First-principles data

Mo<sub>2</sub>SnZnO<sub>6</sub> (R3)
functional: r²SCAN+U
bulk modulus B<sub>0</sub>: 170 GPa

Nb<sub>2</sub>TiO<sub>4</sub> (P-1)
functional: DFT (r2SCAN)
heat of formation: -2.69 eV per atom

Sr<sub>3</sub>B<sub>14</sub>F<sub>6</sub> (Cmcm)
functional: a learned potential, on a structure that the potential relaxed and DFT didn't
equilibrium volume V<sub>0</sub> from ML force field relaxation only (no DFT relaxation): 10.94 A^3/atom
MLFF formation energy E<sub>form</sub> of the MLFF-optimised structure without DFT re-optimisation: -1.485 eV per atom
MLIP energy above competing phases (MLIP-relaxed structure, no DFT relaxation): 184 meV per atom

Mn3CoRu4 (P63/mmc)
functional: DFT (r2SCAN)
bulk modulus B<sub>0</sub>: 192 GPa

Mn2IrPtAlSi (P21/m)
functional: DFT (r2SCAN)
shear modulus of elasticity: 60 GPa
Young's modulus: 157 GPa

TiPd<sub>2</sub>TlO<sub>5</sub> (Pmmm)
functional: DFT (r2SCAN)
remark: the magnetic order is undecided
magnetic moment: 0.00 μB/atom

MoCsO<sub>3</sub>F (P4bm)
functional: HSE06 with spin-orbit coupling
minimum direct gap minus fundamental gap from HSE06 with spin-orbit coupling: 0.00 eV
spin–orbit lowering of the HSE06 gap E<sub>g</sub>: 0.00 eV

Cu<sub>4</sub>BaN<sub>2</sub> (P-1)
functional: DFT (r2SCAN)
D<sub>calc</sub>: 6.78 g/cm^3
E<sub>compound</sub> − E<sub>competing</sub> phases: 42 meV per atom
cohesion energy: 4.13 eV per atom
N(E<sub>F</sub>): 0.27 per eV per atom